{"compound": "V2SiO4", "space_group": "Pnma", "system": "element: V", "method": "harmonic phonons in HSE06 (as a correction to r2SCAN's, with PBEsol+U's Born charges)", "root-mean-square displacement of V along one axis at 0 K by HSE06 [Å]": 0.0396, "root-mean-square displacement of V along one axis at 298 K by HSE06 [Å]": 0.065}